{"compound": "Cl-Si(100) (2×1, singly terminated dimer atoms) relative to a-SiO₂ at a surface OH coverage of 4.1 nm⁻²", "system": "initial uptake of SiCl4 with no inhibitor, partial pressure of the precursor: 10 Pa", "method": "transition-state theory on r2SCAN+rVV10 (no better than guessing on published processes)", "remark": "this method missed its lab check on sticking probabilities; first steps on ideal surfaces, not a film's selectivity; one patch of a glass that a learned potential made; the reference surface relaxed to a lower form; the slab has a lower form; this approach missed its lab check on selectivity", "log10(uptake rate on Cl-terminated Si / uptake rate on SiO₂) at 400 °C": -23.0}